Simulation summary

Within r²SCAN, orthorhombic intermetallic Ca$_{2}$Pt (Pnma, orthorhombic) is found to have a solar absorptance of a flat surface of 43 %, a negative of the ratio of the real to the imaginary part of the permittivity at 555 nm of 0.76, a reflectivity at 555 nm of 65 %, a visible light transmittance of a film 10 nm thick of 45 % and a reflectance difference between polarizations at 555 nm of 3 points.
Within r²SCAN with spin-orbit coupling, β-BiKSe$_{2}$ (temperature: 300, doping: 20) is found to have a conductivity effective mass at an electron concentration of 10²⁰ cm⁻³ and 300 K of 0.36 m_e, a peak thermoelectric power factor (PF) for electrons at 300 K with a constant relaxation time of 10 fs of 3.4 μW/(cm K²), a best-axis power factor S²σ at optimal electron doping at 300 K for a relaxation time of 10 fs of 5.0 μW/(cm K²), a hole m*$_{cond}$ at p = 10²⁰ cm⁻³ and 300 K of 1.57 m_e, a peak thermoelectric power factor (PF) for holes at 300 K with a constant relaxation time of 10 fs of 49.9 μW/(cm K²) and a best-axis power factor S²σ at optimal hole doping at 300 K for a relaxation time of 10 fs of 73.2 μW/(cm K²).
cubic scandium hafnium nitride ScHfN$_{2}$ (Fd-3m, cubic) was studied in r²SCAN, where its magnetic moment equals 0.00 μ_B/atom.
Within PBEsol, BaCd5 (P6/mmm) is found to have a volume of 25.3 Å³ per atom.